Calculated properties

LDA run on In2S3 bilayer of the α-In2Se3 type, fourfold side down over fourfold side up, going from AcBbA BcCaB to AcBbA CaAbC stacking by sliding, 1 GPa pressure applied perpendicular to the layers, first letter is the lowest site, anion sites in capitals (remark: the same calculation in r2SCAN+rVV10 missed its lab check; a layer's own planes slip at some shifts, so it may keep its form only by symmetry) finished: shear soliton width (Frenkel-Kontorova model) = 2.71 nm
HSE06 run on HfSiO4 (I41/amd), K hopping between interstitial positions, path: the lowest for long-range travel along one line, charge +1 (remark: not checked against measurements) finished: migration barrier = 0.03 eV, volume of migration, defined as +∂Em/∂p = 0.7 Å^3, strain derivative of the migration barrier for biaxial strain in the (001) plane (tensile positive) = -19 meV/%, min. dE_m/dε over orientations (uniaxial stress ∥ [100], tensile ε > 0) = -11 meV/%, upper limit over orientations of the slope of hopping barrier versus tensile strain, uniaxial loading along [100] = -7 meV/%
PBEsol with a finer k-mesh on r²SCAN+rVV10 geometries run on ferroelectric orthorhombic (Pca2_1) Hf0.5Zr0.5O2(111) sandwiched between short-circuited Pt(111) electrodes, thickness = 10 cation planes, ordered alloy configuration, misfit strain applied to the fcc Pt electrodes, abrupt interfaces and a single domain assumed, polarization w.r.t. nonpolar cubic fluorite (remark: the same calculation in r2SCAN+rVV10 missed its lab check; an electrode reconstructed; includes any change in the interface's bonding) finished: change in electron Schottky barrier height on polarization reversal (P away from minus toward the electrode) = 0.02 eV
r²SCAN on r²SCAN+rVV10 geometries run on pristine Pd(111), Cl atom (in Cl4W; bonded to W, and to Pd of the surface; one of 3 alike) of the adsorbed product of the step WCl5 → WCl4* + Cl*, θ = 0.95 nm⁻² (remark: the product may have lower forms) finished: Bader atomic charge q(Cl) in the electronic ground state = -0.48 e, Cl Bader charge (core-hole state, incl. hole charge) = 0.00 e, ΔN_Bader of the adsorbate (core-hole state minus ground state, overestimates charge transfer) = 0.72, max–min spread in initial-state Cl 2p3/2 chemical shifts among like atoms = 0.07 eV
r²SCAN+rVV10 run on isolated HfO2(100) slab of 8 cation layers cleaved from the bulk polar orthorhombic Pmn21 phase, hkl in the 3.4 × 5.1 × 3.8 Å cell setting, 2 H2O/39 Å² adsorbed on each face (remark: not checked against measurements) finished: mean bond distance from surface O to its 3 nearest-neighbor cations = 2.10 Å, avg. Bader charge of surface O (CN = 3) = -1.32 e, average M–OH bond length for surface OH coordinated to 1 cation = 1.97 Å, avg. OH Bader charge (at the surface, bound to 1 cation) = -0.66 e, mean bond distance from surface OH to its 2 neighbouring cations = 2.17 Å, avg. OH Bader charge (at the surface, bound to 2 cations) = -0.69 e
LAK on r²SCAN geometries run on amorphous In-Ga-O with In:Ga = 1:2, Ga atom (bonded to 4 O at 1.82 to 1.88 Å), melt-quench model no. 7, without defects (remark: such values missed their lab check; a learned potential made the glass) finished: nuclear quadrupole coupling constant C_Q of ⁷¹Ga = -19.5 MHz
r²SCAN-D4/SMD//B3LYP-D4 run on aqueous-phase scission of the germanium–oxygen bond in Ge(OH)3-OGe(OH)3 (a molecular model for GeO2) by HF, no further explicit solvent waters, etchant at 1 M, associative pathway (remark: this method missed its lab check) finished: overall free-energy barrier ΔG‡ (25 °C, largest climb from the reactants or any earlier minimum) = 63.9 kJ mol⁻¹, base-10 logarithm of the per-bond Eyring rate in s⁻¹ at 25 °C and an etchant concentration of 1 mol L⁻¹ = 1.6
harmonic transition-state theory on RPBE//rev-vdW-DF2 run on dissociation of SiH3N(CH3)2* into N(CH3)2* and SiH3* on the Si-terminated Mo3Si(110) slab precovered by PF3 at 3.7 per nm², surface cell area 1.35 nm² (remark: the layer rearranges into a higher form than its reference, and a lower one may exist; may be too fast, as any rise to the separated fragments isn't counted; the reactant is unbound in this method, so this means little) finished: lg(k_fwd/s⁻¹) at 200 °C = -1.0, lg(k_fwd/s⁻¹) at 300 °C = 1.7, lg(k_fwd/s⁻¹) at 400 °C = 3.6
RPBE run on diffusion of Nb along the fcc Rh Σ5 (310)[001] symmetric tilt GB (remark: the same calculation in r2SCAN missed its lab check; may depend on the cell's width) finished: diffusion activation energy along [001], including any defect formation = 1.49 eV, activation energy in the easiest direction minus the bulk value = -1.94 eV, activation energy of the triple product sδD_gb minus that of bulk diffusion (easiest direction) = -2.14 eV
HSE06 run on alpha-quartz SiO2 (P3221), Ga on Si's site next to interstitial Li, charge -1, spin 1/2, about C1 symmetry, nucleus: O with 1 Si at 1.58 Å, 1 Li at 1.80 Å and 1 Ga at 2.11 Å, 2.11 Å from the atom with the most spin (remark: this charge is never the stable one) finished: ¹⁷O A-tensor eigenvalue of smallest magnitude = -128 MHz, ¹⁷O HFC principal value Aii (second largest in magnitude) = -128 MHz, ¹⁷O principal hyperfine coupling constant (largest in magnitude) = -190 MHz, core-polarization contribution to the ¹⁷O isotropic hyperfine coupling constant = 14.6 MHz
RPBE//rev-vdW-DF2 run on the reaction AlClI2* → AlI2* + Cl* on Al/Cu-terminated θ-CuAl2(101) (remark: this method puts whole depositions too far uphill) finished: ΔE_rxn (species adsorbed separately) = 0.05 eV
r²SCAN on HSE06 geometries run on beta-Ga2O3 (C2/m), Li on Ga's site, charge +1, spin 3/2, on the Ga site with 4 O at a mean 1.84 Å, about Cs symmetry, nucleus: Ga with 4 O at 1.82 to 1.89 Å, 3.54 Å from the atom with the most spin, mean of 2 alike (remark: the ground state is unsure; the sign means little, as η is near 1) finished: ⁶⁹Ga quadrupolar coupling constant CQ = -21.9 MHz
PBEsol on HSE06 geometries run on zinc-blende SiC, Mn-for-Si substitution, 3C polytype, charge -1, spin 2, about Cs symmetry, nucleus: Si with 4 C at 1.86 to 1.90 Å, 3.07 Å from the atom with the most spin, mean of 4 alike, the lower in isotropic coupling's size of 2 such finished: N↑ − N↓ in the atom's Voronoi cell = 0.022 electrons
ωB97X-D3(BJ) run on gas-phase protolysis Pt(MeCp)(CH3)3 + HBr → Pt(MeCp)(CH3)2Br + CH4 finished: reacting Pt-C bond length in reactant 1 = 2.05 Å, Mayer bond order of the first reactant's reacting platinum–carbon bond = 0.95, net charge on the Pt atom in reactant 1 by Hirshfeld partitioning = 0.49 e, d(H–Br) of the reacting bond in the second reactant = 1.42 Å, H-Br Mayer BO (reacting bond, reactant 2) = 0.99
CCSD(T)//ωB97X-D3(BJ) run on gas-phase reaction of VOCl3 with SiH3N(CH3)2 to give VO(N(CH3)2)Cl2 and SiH3Cl (remark: not checked against measurements; its basis overbinds saddles with such heavy atoms, so the barrier is probably too low) finished: enthalpy of the singlet transition state relative to the separated reactants at 298 K = 12.8 kJ mol⁻¹
rev-vdW-DF2 run on S diffusion along the coincidence interface of Cu(111) with two sheets of 2H-MoS2, 19:12 coincidence cell, rotation angle 6.6°, MoS2 strained by -0.2% and -0.2% (remark: the same calculation in r2SCAN missed its lab check; an idealized interface) finished: Em of the S–vacancy complex on Cu sites, ∥ [-101] = 0.72 eV, Em of the S–vacancy complex on Cu sites, ∥ [1-21] = 0.72 eV
ωB97M-V//ωB97X-D3(BJ) run on gas-phase reaction SiCl2(OCH3)2 + CH3OH → SiCl(OCH3)3 + HCl finished: H(products) − H(reactants) at 298 K = -23.2 kJ mol⁻¹, reaction Gibbs energy ΔrG at 100 °C and 1 bar = -16.2 kJ mol⁻¹, reaction Gibbs energy ΔrG at 200 °C and 1 bar = -13.8 kJ mol⁻¹, reaction Gibbs energy ΔrG at 300 °C and 1 bar = -11.5 kJ mol⁻¹, reaction Gibbs energy ΔrG at 400 °C and 1 bar = -9.2 kJ mol⁻¹
HSE06 ΔSCF run on SiO2/4H-SiC structure with polar interfaces, Si atom (bonded to 3 C at 2.13 to 2.18 Å and 3 Si at 2.49 to 2.56 Å; 1.2 Å from the defect's centre; 3.4 Å into the 4H-SiC from the interface at the Si face (0001) of 4H-SiC) at a C vacancy (charge -2; 3.8 Å into the 4H-SiC from the interface at the Si face (0001) of 4H-SiC) in a stack (remark: atoms' shifts narrowly missed their lab check; one small model of the interface; the frozen core made Si's shifts 12% too large in test molecules) finished: Si 2p core-level shift (CLS) referenced to the same atom in the defect-free cell = -1.34 eV
r²SCAN run on VC (Fm-3m), F bound to the V vacancy, F adjacent to 5 V and 10 C, with off-site displacement of host C (remark: not checked against measurements; run without spin, though r2SCAN would give the crystal moments; the lone vacancy reconstructs, with host C displaced off the lattice sites) finished: Eb of interstitial F to the vacancy (no ZPE, Eb > 0 for attraction) = 3.47 eV, Eb of interstitial F to the vacancy (with ZPE, Eb > 0 for attraction) = 3.47 eV
binary-encounter-Bethe (BEB) theory on G0W0 levels//ωB97X-D3(BJ) run on gaseous Sn(allyl)Me3, name: (allyl)trimethyltin (remark: not checked against measurements) finished: total ionisation cross section σ_ion for 70 eV electrons = 22.5 Å², total ionisation cross section σ_ion for 100 eV electrons = 21.4 Å², total ionisation cross section σ_ion for 200 eV electrons = 16.5 Å², total ionisation cross section σ_ion for 500 eV electrons = 9.41 Å², total ionisation cross section σ_ion for 1000 eV electrons = 5.64 Å²
LAK on r²SCAN geometries run on amorphous Ga-Zn-O with Ga:Zn = 2:1, O atom (bonded to 2 Ga and 1 Zn; 2.49 Å from the defect) at interstitial H (charge -1; as a hydroxyl; nearest metals Ga at 2.3 Å, Zn at 2.5 Å, Ga at 2.7 Å, Zn at 2.8 Å and Ga at 2.9 Å) (remark: such values missed their lab check; a learned potential made the glass; metals trap two of the electrons) finished: nuclear quadrupole coupling constant C_Q of ¹⁷O = 5.82 MHz
GGA-PBEsol run on Y-doped wurtzite ZnO with Y on 4.17% of cation sites and charge-compensating vacancies on 2.08% of cation sites, zero stress, one Zn45Y2O48 SQS supercell, best unconstrained minimum-energy path found for switching 48 f.u. (remark: not checked against measurements) finished: switching barrier Eb = 49.6 meV per formula unit
B3LYP-D4/C-PCM run on TS2 (Ge(OH)3-OGe(OH)3 + HF, Ge–O cleavage, GeO2 cluster model, aq.), no further explicit waters, etchant at 1 mol/L, associative path; at this point: Ge-O breaks and H transfer finished: r(Ge–O_leaving) = 2.065 Å, magnitude of the imaginary frequency ν‡ = 1269 cm^-1
rev-vdW-DF2 run on AlClI on Al-terminated Ni2Al3(10-11) finished: net atoms-in-molecules (AIM) charge of the adsorbate = -0.79 e, ΔΦ upon adsorption (1 adsorbate per 1.21 nm²) = 0.84 eV, upper end of the adsorbate's harmonic vibrational spectrum = 497 cm^-1
r²SCAN on HSE06 geometries run on rutile GeO2, Zn-for-Ge substitution, charge -1, spin 1/2, about D2h symmetry, nucleus: O with 2 Ge at 1.80 Å and 1 Zn at 2.02 Å, 2.02 Å from the atom with the most spin, mean of 2 alike (remark: in a test radical the isotropic part was over 25% off the all-electron value) finished: isotropic hyperfine interaction with the oxygen-17 nucleus = 5.74 MHz, anisotropic ¹⁷O hyperfine coupling constant b (A∥ = a + 2b) = 0.15 MHz
PBEsol at r²SCAN's lattice run on zinc-blende InP (F-43m), C on P's site next to a vacancy of P, charge +2, Cs symmetry, local vibrational mode: the 3rd highest of 3, mainly a stretch of In-C finished: ω_harm (64-site cell, 1 k-point) = 456 cm^-1
HSE06 on r²SCAN geometries run on amorphous In-Ga-Zn-O (In:Ga:Zn = 4:2:3), O atom (bonded to 3 In and 1 Ga; 3.36 Å from the defect) at an O vacancy holding one H (charge -1; as H on metal; the missing O was bonded to 2 In and 2 Zn; nearest metals In at 1.7 Å, In at 2.1 Å, Zn at 2.3 Å, Zn at 2.3 Å and In at 3.2 Å) (remark: such values missed their lab check; a learned potential made the glass; metals trap two of the electrons, and in HSE06 such forms are almost never as stable as charge +1) finished: nuclear quadrupole coupling constant C_Q of ¹⁷O = 2.30 MHz
r²SCAN ΔSCF run on amorphous In-Ga-Zn-O (In:Ga:Zn = 1:3:6), Ga atom (with a share of the trapped electrons; neighbours O at 1.88, 1.91 and 1.92 Å; nearest metal Zn at 2.56 Å; 1.56 Å from the defect) at an O vacancy (charge 0; the missing O was bonded to 1 Ga and 3 Zn; nearest metals Zn at 1.4 Å, Ga at 1.6 Å, Zn at 2.4 Å, Zn at 2.6 Å and Zn at 3.3 Å) (remark: not checked against measurements; a learned potential made the glass; includes a lasting rearrangement of the glass) finished: Ga 2p XPS binding energy shift vs. the mean over Ga atoms in the defect-free film = -0.75 eV
BEEF-vdW on rescaled rev-vdW-DF2 geometries run on outward diffusion of O at the Sc-terminated ScSi(010) surface, axes c < a < b, 1.7 O atoms/nm², from its most stable site 2.15 to 4.3 Å deep to that up to 2.15 Å deep (remark: not checked against measurements; run without spin, though it may be magnetic) finished: overall activation barrier Ea (not ZPE-corrected) = 1.09 eV
r²SCAN run on amorphous In-Zn oxide (In:Zn = 2:1), O atom (bonded to 3 In; 3.45 Å from the defect) at an O vacancy (charge +2; the missing O was bonded to 3 In; nearest metals In at 2.4 Å, In at 2.5 Å, Zn at 2.8 Å, In at 3.2 Å and In at 3.4 Å) (remark: not checked against measurements; a learned potential made the glass; without the cell's charged background, about 0.2 eV higher per unit of positive charge; with the core hole its sign may differ) finished: initial-state contribution to the O 1s binding energy shift from the average over O atoms in the defect-free film = -0.26 eV, defect-induced initial-state shift in the O 1s binding energy of the same atom = 0.05 eV
HSE06 run on near-interface V_Ga at HfO2/GaN(0001), in GaN, 4.2 Å from interface 2 (GaN (000-1), N face, against HfO2), 4 N neighbours (remark: one site in one model; the defect moves or rebonds away from this site; this method missed its lab check) finished: Fermi contact coupling of 14N at the atom carrying the most spin, charge state +2 = 54.7 MHz
binary-encounter-Bethe (BEB) theory on G0W0 levels//ωB97X-D3(BJ) run on gaseous Mg(SiH3)Cl, name: chloro(silyl)magnesium (remark: not checked against measurements) finished: total ionisation cross section σ_ion for 70 eV electrons = 11.3 Å², total ionisation cross section σ_ion for 100 eV electrons = 10.3 Å², total ionisation cross section σ_ion for 200 eV electrons = 7.53 Å², total ionisation cross section σ_ion for 500 eV electrons = 4.13 Å², total ionisation cross section σ_ion for 1000 eV electrons = 2.43 Å²